{"compound": "MgLaZn2In", "space_group": "I-4m2", "system": "neutral antisite Mg on the Zn sublattice, 25-atom cell", "method": "r2SCAN", "density of states N(E) averaged over approximately E_F ± 0.4 eV [states/eV per atom]": 0.510}